First-principles data

bare amorphous InGaZnO4, surface Zn atom (bonded to 3 O, and to N of the adsorbate; 1.5 Å below the adsorbate-free surface's top heavy atom) beside intact adsorbed trisilylamine, coverage 0.86 per nm² by PBEsol ΔSCF on r2SCAN+rVV10 geometries (remark: its lab check passed, but had no case like this; one small patch, and a learned potential made the glass; at best metastable, as a reacted form is lower) → XPS chemical shift of Zn 2p3/2 from the substrate component 0.28 eV